YCr₂Si₂ in I4/mmm by r2SCAN+rVV10 → magnetic moment 0.00 Bohr magnetons per atom
LiBaP in P6₃/mmc by DFT-r2SCAN → magnetic moment 0.00 Bohr magnetons per atom
Li2Cu3GaSi2 in Amm2 by DFT-r2SCAN → magnetic moment 0.00 Bohr magnetons per atom
As₄Te₃ in R3̄m by r2SCAN+rVV10 → magnetic moment 0.00 Bohr magnetons per atom
Li₂Ti₂O₅ in C2/m by DFT-r2SCAN → magnetic moment 0.00 Bohr magnetons per atom
Rb₂Zn(CO₃)₂ in R3̄m by DFT-r2SCAN → magnetic moment 0.00 Bohr magnetons per atom
K3ErO3 in C2/m by DFT-r2SCAN (remark: 4f moments left out) → magnetic moment 0.00 Bohr magnetons per atom
Ni₄TiGeO₈ in F4̄3m by r2SCAN+U → magnetic moment 0.00 Bohr magnetons per atom
Mn3F8 in C2/m by r2SCAN+U+rVV10 → magnetic moment 0.00 Bohr magnetons per atom
kesterite-type Cu₂ZnSiTe₄ by DFT-PBE → magnetic moment 0.00 Bohr magnetons per atom
Ca2CoMnO6 in P21/c by r2SCAN+U → magnetic moment 0.40 Bohr magnetons per atom
ScMnNi4 in F-43m by DFT-r2SCAN → magnetic moment 0.92 Bohr magnetons per atom